Simulation summary

Calculations on the reaction O-H* + Si(nBu)(OH)3 → O-Si(nBu)(OH)2* + H2O (Si(nBu)(OH)3 = butyltrihydroxysilane) on methylated amorphous SiO2 (a model of SiOCH), with 2.8 Si-CH3 and 1.4 OH per nm² (1.45 nm² cell, gas at 10 Pa) with transition-state theory on r2SCAN+rVV10 (remark: this method missed its lab check on sticking probabilities; one patch of a glass that a learned potential made; the slab may have a lower form; with estimated vibrations) yield a lg(r_net / s⁻¹) per site, competing pathways excluded, T = 150 °C of -6.5, a lg(r_net / s⁻¹) per site, competing pathways excluded, T = 250 °C of -5.9, a lg(r_net / s⁻¹) per site, competing pathways excluded, T = 350 °C of -5.5 and a lg(r_net / s⁻¹) per site, competing pathways excluded, T = 450 °C of -5.1.